Simulation summary

With LC-ωPBE-D3(BJ)/SMD//B3LYP-D4, we obtain for the aqueous cleavage of the Si-N bond of Si(NH2)(OH)2-NHSiH3 (a cluster model of silicon nitride) by HF (3 further explicit waters, etchant at 1 mol/L, associative path) (remark: this method missed its lab check; in ωB97M-V/SMD it lies below a neighboring minimum, so is no barrier from that side) a Gibbs free energy of the second transition state (H transfer) relative to the separated reactants at 25 °C of 11.8 kJ mol⁻¹ and a Gibbs free energy of TS3 (2 H transfers) relative to the separated reactants at 25 °C of 11.1 kJ mol⁻¹. With LC-ωPBE-D3(BJ)/SMD//B3LYP-D4, we obtain for the aqueous cleavage of the B-O bond of [B(OH)F2-OSiH3]⁻ (a cluster model of borosilicate glass) by H3PO4 (3 additional explicit water molecules, 1 M etchant, dissociative pathway) (remark: this method missed its lab check; no saddle was found, so a constrained structure stands in for it) a ΔG_TS2 relative to the free reactants (B-O bond forming, T = 25 °C) of 66.0 kJ mol⁻¹. Calculations on the aqueous cleavage of the Si-O bond of Si(OH)3-OSiH3 (a cluster model of SiO2) by HF (2 further explicit waters, etchant at 1 mol/L, associative path) with PBE0-D3(BJ)/SMD//B3LYP-D4 (remark: this method missed its lab check; in ωB97M-V/SMD it lies below a neighboring minimum, so is no barrier from that side) yield a Gibbs free energy of the second transition state (H transfer) relative to the separated reactants at 25 °C of 44.7 kJ mol⁻¹ and a G(TS3, Si-O breaking) − ΣG(isolated reactants) at 25 °C of 45.1 kJ mol⁻¹. Calculations on the aqueous cleavage of the Si-Si bond of SiH-Si across the dimer of a nine-atom cage cut from Si(100) and capped with H (a cluster model of silicon) by HF (3 extra explicit H2O, [etchant] = 1 M, direct route, no adduct) with PBE0-D3(BJ)/SMD//B3LYP-D4 (remark: this method missed its lab check; in ωB97M-V/SMD it lies below a neighboring minimum, so is no barrier from that side) yield a Gibbs free energy of the second transition state (H transfer) relative to the separated reactants at 25 °C of 90.2 kJ mol⁻¹. Calculations on the aqueous cleavage of the Ga-As bond of Ga(OH)2(H2O)-AsH2 (a cluster model of GaAs) by acid hydrolysis with H3O⁺ (2 further explicit waters, etchant at 1 mol/L, hydrolysis) with ωB97M-V/SMD//B3LYP-D4 (remark: this method missed its lab check; in ωB97M-V/SMD it lies below a neighboring minimum, so is no barrier from that side; includes the metal's uptake of water; the metal may hold too few waters) yield a Gibbs free energy of TS2 (Ga–As bond cleavage) relative to the separated reactants at 25 °C of -0.3 kJ mol⁻¹. Calculations on the hydrolytic scission of the Si–O linkage of Si(NHSiH3)2(OH)-OSiH3, a molecular model of silicon oxynitride, facilitated by H3PO4 in aqueous medium (with 3 extra explicit water molecules and 1 M etchant, via an associative route) with ωB97M-V/C-PCM//B3LYP-D4 (remark: this method missed its lab check; in ωB97M-V/SMD it lies below a neighboring minimum, so is no barrier from that side) yield a Gibbs free energy of the second transition state (H transfer) relative to the separated reactants at 25 °C of 35.0 kJ mol⁻¹ and a free energy of the H-transfer transition state TS3 relative to the isolated reactants at 25 °C of 53.1 kJ mol⁻¹. With ωB97M-V/C-PCM//B3LYP-D4, we obtain for the aqueous cleavage of the Ge-O bond of GeH2(GeH3)-OH (a cluster model of germanium) by HF (3 further explicit waters, etchant at 1 mol/L, associative path) (remark: this method missed its lab check; no saddle was found, so a constrained structure stands in for it) a Gibbs free energy of TS2 (Ge–O bond cleavage) relative to the separated reactants at 25 °C of 22.1 kJ mol⁻¹. Calculations on water attack facilitated by H3PO4(aq) on the SiN_x model cluster Si(OH)3-NHSi(OH)3 with rupture of the Si–N bond (with 3 extra explicit water molecules and 1 M etchant, via an associative route) with r²SCAN-D4/SMD//B3LYP-D4 (remark: this method missed its lab check; a structure keeps a stray imaginary mode) yield a relative Gibbs energy of TS2 (Si-N cleavage and H transfer, 25 °C, separated reactants = 0) of 25.9 kJ mol⁻¹. Calculations on the reaction of Si(NH2)2F-NHSiH3 (SiN cluster model) with liquid water to break the Si-N bond (microsolvated by 6 additional waters, in pure water, associative channel) with ωB97M-V/SMD//B3LYP-D4 (remark: this method missed its lab check; in ωB97M-V/SMD it lies below a neighboring minimum, so is no barrier from that side) yield a Gibbs free energy of the second transition state (H transfer) relative to the separated reactants at 25 °C of 57.2 kJ mol⁻¹, a Gibbs free energy of TS3 (2 H transfers) relative to the separated reactants at 25 °C of 55.5 kJ mol⁻¹ and a ΔG (separated reactants → TS5, H transfer, T = 25 °C) of 16.3 kJ mol⁻¹. Calculations on the aqueous cleavage of the Si-N bond of Si(NHSiH3)2(OH)-NHSiH3 (a cluster model of silicon nitride) by water (helped by NH4⁺) (with 3 extra explicit water molecules and 1 M etchant, via an associative route) with r²SCAN-D4/SMD//B3LYP-D4 (remark: this method missed its lab check; in ωB97M-V/SMD it lies below a neighboring minimum, so is no barrier from that side) yield a Gibbs free energy of TS2 (Si–N bond cleavage) relative to the separated reactants at 25 °C of 31.0 kJ mol⁻¹. With PBE0-D3(BJ)/SMD//B3LYP-D4, we obtain for the aqueous cleavage of the Si-O bond of Si(OSi(OH)3)2(OH)-OSi(OH)3 (a cluster model of SiO2) by acid hydrolysis with H3O⁺ (with 3 extra explicit water molecules and 1 M etchant, via an associative route) (remark: this method missed its lab check; in ωB97M-V/SMD it lies below a neighboring minimum, so is no barrier from that side; probably too high, as the hydronium must stay beside the bond) a Gibbs free energy of the second transition state (H transfer) relative to the separated reactants at 25 °C of 91.4 kJ mol⁻¹. With PBE0-D3(BJ)/SMD//B3LYP-D4, we obtain for the aqueous cleavage of the Ti-N bond of Ti(NH2)3-NHTi(NH2)3 (a cluster model of a nitrogen-rich nitride of Ti) by H3PO4 (pathway with the entering group first bound to the metal, at 1 M etchant with 3 more explicit waters) (remark: this method missed its lab check; no saddle was found, so a constrained structure stands in for it; includes the metal's uptake of water; the metal may hold too few waters; forms with a further bridge, which can be much lower, were left out) a Gibbs free energy of TS2 (Ti–N bond cleavage) relative to the separated reactants at 25 °C of -388.7 kJ mol⁻¹. With DLPNO-CCSD(T)/CBS//B3LYP-D4 plus ωB97M-V/SMD solvation, we obtain for hydrolysis of the Ga–P bond in the GaP cluster model Ga(OH)2(H2O)-PH2 by H2O in aqueous solution (neat H₂O, hydrolytic route, 3 added explicit H₂O) (remark: this method missed its lab check; in ωB97M-V/SMD it lies below a neighboring minimum, so is no barrier from that side; includes the metal's uptake of water; the metal may hold too few waters) a Gibbs free energy of TS2 (Ga–P bond cleavage) relative to the separated reactants at 25 °C of 15.2 kJ mol⁻¹. Calculations on F⁻-induced Ge–H bond scission in the SiGe model cluster Ge(SiH3)(OH)2–H in water (with 3 extra explicit water molecules and 1 M etchant, via an associative route) with r²SCAN-D4/SMD//B3LYP-D4 (remark: this method missed its lab check; no saddle was found, so a constrained structure stands in for it; in ωB97M-V/SMD it lies below a neighboring minimum, so is no barrier from that side) yield a Gibbs free energy of TS2 (Ge–H bond cleavage) relative to the separated reactants at 25 °C of 110.6 kJ mol⁻¹. Calculations on the aqueous cleavage of the Si-N bond of SiCl(OH)2-NHSiH3 (a cluster model of nitride with leftover Cl) by water (microsolvated by 3 additional waters, in pure water, associative channel) with DLPNO-CCSD(T)/CBS//B3LYP-D4 plus ωB97M-V/SMD solvation (remark: this method missed its lab check; in ωB97M-V/SMD it lies below a neighboring minimum, so is no barrier from that side) yield a Gibbs free energy of the second transition state (H transfer) relative to the separated reactants at 25 °C of 58.7 kJ mol⁻¹ and a free energy of the H-transfer transition state TS3 relative to the isolated reactants at 25 °C of 63.2 kJ mol⁻¹. Calculations on water attack facilitated by H3PO4(aq) on the SiN_x model cluster SiF3-N(SiH3)2 with rupture of the Si–N bond (with 3 extra explicit water molecules and 1 M etchant, via an associative route) with PBE0-D3(BJ)/SMD//B3LYP-D4 (remark: this method missed its lab check; in ωB97M-V/SMD it lies below a neighboring minimum, so is no barrier from that side) yield a ΔG(TS2, 2 H transfers) vs. separated reactants at 25 °C of 20.8 kJ mol⁻¹. With ωB97M-V/SMD//B3LYP-D4, we obtain for the aqueous cleavage of the Si-Si bond of SiH(OSiH3)(SiH3)-SiH3 (a cluster model of silicon's native oxide) by water (microsolvated by 3 additional waters, in pure water, associative channel) (remark: this method missed its lab check; in ωB97M-V/SMD it lies below a neighboring minimum, so is no barrier from that side) a Gibbs free energy of the second transition state (H transfer) relative to the separated reactants at 25 °C of 85.6 kJ mol⁻¹. Calculations on the aqueous cleavage of the Si-O bond of Si(OH)F2-OSiH3 (a cluster model of SiO2) by H3PO4 (3 further explicit waters, etchant at 1 mol/L, associative path) with r²SCAN-D4/SMD//B3LYP-D4 (remark: this method missed its lab check; in ωB97M-V/SMD it lies below a neighboring minimum, so is no barrier from that side) yield a Gibbs free energy of the second transition state (H transfer) relative to the separated reactants at 25 °C of 35.0 kJ mol⁻¹. Calculations on the splitting of the silicon model compound Si(SiH3)2(OH)-SiH3 at the Si-Si bond by HF in water (1 further explicit water, etchant at 1 mol/L, associative path) with DLPNO-CCSD(T)/CBS//B3LYP-D4 plus ωB97M-V/SMD solvation (remark: this method missed its lab check; no saddle was found, so a constrained structure stands in for it) yield a Gibbs free energy of TS2 (Si–Si cleavage and H transfer) relative to the separated reactants at 25 °C of 151.1 kJ mol⁻¹. With ωB97M-V/C-PCM//B3LYP-D4, we obtain for the breaking of the germanium–germanium bond in GeH(SiH3)2-GeH3 (a molecular model of SiGe) by reaction with liquid water (direct reaction in pure water with 3 more waters included explicitly, no intermediate adduct) (remark: this method missed its lab check; in ωB97M-V/SMD it lies below a neighboring minimum, so is no barrier from that side) a Gibbs free energy of the second transition state (H transfer) relative to the separated reactants at 25 °C of 170.2 kJ mol⁻¹. With r²SCAN-D4/SMD//B3LYP-D4, we obtain for HF2⁻-mediated Si–Si scission of SiH(GeH3)2-SiH3 (a cluster representing SiGe) in aqueous medium (with 3 extra explicit water molecules and 1 M etchant, via an associative route) (remark: this method missed its lab check; no saddle was found, so a constrained structure stands in for it) a ΔG‡ of TS2 (Si–Si scission, 25 °C) measured from the separated reactants of 116.8 kJ mol⁻¹. Calculations on the aqueous SiH2(NH2)-NHSiH3 + H3O⁺ reaction (acid hydrolysis of the Si–N bond, cluster model of hydrogen-rich nitride or polysilazane) (with 3 extra explicit water molecules and 1 M etchant, via an associative route) with ωB97M-V/SMD//B3LYP-D4 (remark: this method missed its lab check; in ωB97M-V/SMD it lies below a neighboring minimum, so is no barrier from that side) yield a Gibbs free energy of the second transition state (H transfer) relative to the separated reactants at 25 °C of -10.2 kJ mol⁻¹. Calculations on the aqueous oxidation of the Si-Si bond of SiH2(OH)-Si(SiH3)3 (a cluster model of silicon) by H2O2 (3 further explicit waters, etchant at 1 mol/L, multistep oxidation) with r²SCAN-D4/SMD//B3LYP-D4 (remark: this method missed its lab check; in ωB97M-V/SMD it lies below a neighboring minimum, so is no barrier from that side) yield a ΔG(TS2, 2 H transfers) vs. separated reactants at 25 °C of 51.5 kJ mol⁻¹. Calculations on the aqueous cleavage of the Si-O bond of Si(OH)3-OB(OH)3⁻ (a cluster model of borosilicate glass) by F⁻ (3 further explicit waters, etchant at 1 mol/L, associative path) with PBE0-D3(BJ)/SMD//B3LYP-D4 (remark: this method missed its lab check; in ωB97M-V/SMD it lies below a neighboring minimum, so is no barrier from that side; continuum solvation is poor at so high a charge) yield a Gibbs free energy of the second transition state (H transfer) relative to the separated reactants at 25 °C of 69.8 kJ mol⁻¹. Calculations on the aqueous cleavage of the Si-O bond of Si(OSiH3)2(SiH3)-OSiH3 (a cluster model of silicon's native oxide) by water (microsolvated by 3 additional waters, in pure water, associative channel) with LC-ωPBE-D3(BJ)/SMD//B3LYP-D4 (remark: this method missed its lab check; in ωB97M-V/SMD it lies below a neighboring minimum, so is no barrier from that side) yield a relative Gibbs energy of TS2 (Si-O cleavage and H transfer, 25 °C, separated reactants = 0) of 72.2 kJ mol⁻¹. Calculations on Si–O bond cleavage in SiH2(OSiH3)–OSiH3 (hydrogen silsesquioxane cluster model) by HF with H3O⁺ in aqueous solution (associative mechanism, 3 additional explicit waters, preformed etchant complex at 1 mol/L) with LC-ωPBE-D3(BJ)/SMD//B3LYP-D4 (remark: this method missed its lab check; in ωB97M-V/SMD it lies below a neighboring minimum, so is no barrier from that side) yield a ΔG(TS2, 2 H transfers) vs. separated reactants at 25 °C of 58.6 kJ mol⁻¹. With ωB97M-V/C-PCM//B3LYP-D4, we obtain for the oxidation of the Ge-H bond in the SiGe cluster model GeH(SiH3)F-H by aqueous peracetic acid (3 extra explicit H2O, [etchant] = 1 M, multistep oxidation pathway) (remark: this method missed its lab check; probably too high, as this functional overestimates saddles with a long O-O bond) a Gibbs energy of the second transition state relative to the separated reactants (Ge-O forms, H-O forms, Ge-H breaks and O-O breaks, 25 °C) of 133.0 kJ/mol. Calculations on the aqueous cleavage of the Si-O bond of Si(OSiH3)2(OH)-OSiH3 (a cluster model of SiO2) by H2SO4 (3 further explicit waters, etchant at 1 mol/L, its parts already together, associative path) with ωB97M-V/C-PCM//B3LYP-D4 (remark: this method missed its lab check; in ωB97M-V/SMD it lies below a neighboring minimum, so is no barrier from that side) yield a Gibbs free energy of TS2 (Si–O bond cleavage) relative to the separated reactants at 25 °C of 65.6 kJ mol⁻¹. With PBE0-D3(BJ)/SMD//B3LYP-D4, we obtain for In-O bond breaking by HF2⁻(aq) in In2O3 modeled as an In(OH)F(H2O)-OIn(OH)2(H2O) cluster (pathway with the entering group first bound to the metal, at 1 M etchant with 3 more explicit waters) (remark: this method missed its lab check; in ωB97M-V/SMD it lies below a neighboring minimum, so is no barrier from that side; includes the metal's uptake of water; the metal may hold too few waters; forms with a further bridge, which can be much lower, were left out) a Gibbs free energy of TS2 (In–O bond cleavage) relative to the separated reactants at 25 °C of -35.2 kJ mol⁻¹. With r²SCAN-D4/SMD//B3LYP-D4, we obtain for the aqueous cleavage of the Si-Si bond of Si(OH)-Si at a corner of a ten-atom cage cut from silicon and capped with H, as on a (111) face (a cluster model of silicon) by F⁻ (3 further explicit waters, etchant at 1 mol/L, associative path) (remark: this method missed its lab check; no saddle was found, so a constrained structure stands in for it) a ΔG‡ of TS2 (Si–Si scission, 25 °C) measured from the separated reactants of 58.1 kJ mol⁻¹. Calculations on the H2O2-induced oxidation in water of the Ge–Sn linkage in a Ge(OH)3–SnH3 cluster representing GeSn (3 extra explicit H2O, [etchant] = 1 M, multistep oxidation pathway) with ωB97M-V/C-PCM//B3LYP-D4 (remark: this method missed its lab check; probably too high, as this functional overestimates saddles with a long O-O bond) yield a Gibbs energy of the second transition state relative to the separated reactants (Sn-O forms, Ge-Sn breaks, O-O breaks and 2 H transfers, 25 °C) of 115.0 kJ/mol. Calculations on the aqueous cleavage of the Si-Si bond of SiH2(OH)-Si(GeH3)3 (a cluster model of SiGe) by water (3 further explicit waters, in pure water, direct path with no adduct) with LC-ωPBE-D3(BJ)/SMD//B3LYP-D4 (remark: this method missed its lab check; in ωB97M-V/SMD it lies below a neighboring minimum, so is no barrier from that side) yield a Gibbs free energy of the second transition state (H transfer) relative to the separated reactants at 25 °C of 73.9 kJ mol⁻¹.